compound	case	functional	remark	Ni-C separation at the saddle point for the dissociating bond [Å]	magnitude of the imaginary frequency at the transition state in the rigid-slab approximation [cm⁻¹]	total net Bader charge of the adsorbed species in the TS geometry [e]	ZPE correction to the forward barrier [eV]
scission of chemisorbed Ni(CH2CHCH) into adsorbed Ni and adsorbed CH2CHCH on Si-terminated NiSi2(111)	-	rev-vdW-DF2	the saddle is mainly another motion than the bond's breaking	2.17	155	-1.12	-0.04
reaction Ni(CH2CHCH2)(Cp)* → Ni(Cp)* + CH2CHCH2* on Al/Ni-terminated NiAl(110) precovered with 2.1 CH2CHCH2 per nm²	periodic surface cell of 0.94 square nanometres	rev-vdW-DF2	DFT didn't follow the whole path	1.99	107	-0.17	-0.07